DFT results

rhombohedral ZnLa2TiO6 in R-3, neutral missing lanthanum atom (v_La), 30-atom supercell, elemental reference states; DFT (PBE); defect formation energy: 11.69 eV
WMoS4 in R3m, neutral S vacancy (site 3 of 4), 24-atom cell, from the pure elements; rev-vdW-DF2 (remark: doubtful: it includes the strain energy of another functional's geometry); defect formation energy: 3.51 eV
gamma-HAlO2 in Cmc21, neutral missing oxygen atom (v_O) (4-fold site), (010) biaxial strain ε = +0.8%, 32-atom cell, relative to the pure elements; revPBE+D3(BJ) (remark: doubtful: it includes the strain energy of another functional's geometry); defect formation energy: 6.81 eV
Ga3AlO6 in Cm, neutral Al vacancy, 40-atom cell, from the pure elements; BLYP+D3 (remark: doubtful: it includes the strain energy of another functional's geometry); defect formation energy: 12.62 eV
B20 CoSi, neutral missing cobalt atom (v_Co), 32-atom host supercell, Co-rich regime; SevenNet-0 (machine-learned potential); defect formation energy: 1.27 eV
Ti2N2ClBr, neutral bromine-on-chlorine antisite (Br_Cl) in a sheet, 24-atom supercell, elemental reference states; MACE-MPA-0 (machine-learned potential); defect formation energy: 0.35 eV
SiS2-type BeBr2, neutral missing bromine atom (v_Br), 30-atom host supercell, Be-rich regime; MACE-MPA-0+D3(BJ) (machine-learned potential); defect formation energy: 1.29 eV
monoclinic SnSi2 in Cm, neutral missing tin atom (v_Sn), 30-atom host supercell, Sn-rich regime; DFT (PBE); defect formation energy: 3.22 eV
rhombohedral Hf4N3 in R3m, neutral missing nitrogen atom (v_N) (site 1 of 3), 28-atom host supercell, Hf-rich regime; PET-OMat-S (machine-learned potential); defect formation energy: 0.38 eV
cubic CaCl2 in Fm-3m, neutral oxygen in an interstitial position (O_i), 24-atom host supercell, Cl-rich regime; DFT (PBEsol); defect formation energy: 0.66 eV
alpha-NaAlO2, neutral missing sodium atom (v_Na), 28-atom supercell, +1.2% in-plane biaxial strain, (0001)-oriented in the ordered crystal's frame, pure-element reservoirs; SevenNet-0 (machine-learned potential); defect formation energy: 2.73 eV
NbVO5 in Cm, neutral Nb-on-V antisite, 28-atom cell, from the pure elements; r2SCAN+rVV10; defect formation energy: -1.33 eV
orthorhombic TiNb2MoN4 in Pmm2, neutral missing niobium atom (v_Nb) (site 2 of 2), 32-atom supercell, elemental reference states; MACE-MPA-0 (machine-learned potential); defect formation energy: 1.17 eV
Ga2AlN3 in P3m1, neutral N vacancy (site 5 of 6), 36-atom cell, from the pure elements; MACE-MPA-0+D3(BJ) (machine-learned potential); defect formation energy: 3.55 eV
rhombohedral Mg2SSe in R3m, neutral oxygen in an interstitial position (O_i), 32-atom supercell, elemental reference states; r2SCAN meta-GGA; defect formation energy: -0.63 eV
L12 MnNi3 in Pm-3m, neutral nitrogen in an interstitial position (N_i), 32-atom host supercell, Mn-rich regime; DFT (PBE); defect formation energy: 0.53 eV